Within PBEsol, a substitutional cobalt impurity at the rhodium site (Co_{Rh}) in CeRhIn5 (P4/mmm, No. 123) (sublattice concentration 1/4) is found to have a cell parameter a of 4.610 angstrom, a lattice constant c of 7.429 angstrom, a doped-site bond distance d_avg, averaged over the 8 nearest neighbours of 2.689 angstrom and a ΔV/V (per-atom volumes) of -0.869 %.